crystal & theory & activation barrier from the separately adsorbed reactants [eV] \\
\hline
the reaction cyclo[C(C(C)(CH2))CHCHC(CH2)CHCH]* + O* → cyclo[C(C(C)(CH))CHCHC(CH2)CHCH]* + OH* on Ru(0001) & RPBE//rev-vdW-DF2 & 1.75 \\